[r2SCAN+rVV10] C₁₆H₁₂CoN₆S₂ (C2/c, #15): net magnetization = 0.08 μB/atom